GdKTe2 (#166) by r2SCAN+rVV10 -> phonon cutoff frequency 168 cm^-1, frequency of the highest longitudinal optical (LO) mode at the Γ point 168 cm^-1, DOS-weighted average phonon frequency ω_av 99 cm^-1, Debye temperature θ_D from the average phonon frequency 191 K, largest gap in the phonon spectrum 0 cm^-1, phonon zero-point energy E_ZP 18.5 meV/atom
PtRb2Cl6 (#225) by r2SCAN+rVV10 -> phonon cutoff frequency 344 cm^-1, DOS-weighted average phonon frequency ω_av 157 cm^-1, Debye temperature θ_D from the average phonon frequency 302 K, largest gap in the phonon spectrum 124 cm^-1, phonon zero-point energy E_ZP 29.2 meV/atom, specific heat at constant volume at 298 K 0.364 kJ/(kg K)
CaZrSi2O7 (C2) by DFT-r2SCAN -> phonon cutoff frequency 1103 cm^-1, frequency of the highest longitudinal optical (LO) mode at the Γ point 1103 cm^-1, DOS-weighted average phonon frequency ω_av 461 cm^-1, Debye temperature θ_D from the average phonon frequency 885 K, largest gap in the phonon spectrum 148 cm^-1, phonon zero-point energy E_ZP 85.8 meV/atom
BaLa2Te5O14 (#15) by DFT-r2SCAN -> phonon cutoff frequency 815 cm^-1, frequency of the highest longitudinal optical (LO) mode at the Γ point 815 cm^-1, DOS-weighted average phonon frequency ω_av 307 cm^-1, Debye temperature θ_D from the average phonon frequency 590 K, largest gap in the phonon spectrum 140 cm^-1, phonon zero-point energy E_ZP 57.2 meV/atom